According to r²SCAN, Sc₄Ni₆SnGe₃ (Pm) has an average distance from Sn to its 7 nearest neighbors of 2.777 Å and an average distance from Ge to its 7 nearest neighbors of 2.593 Å.